B2 DyCd: theory against experiment

Lattice constant a: expt.: 3.716 Å (CsCl type, 298 K) | calculated: PBEsol 3.719 Å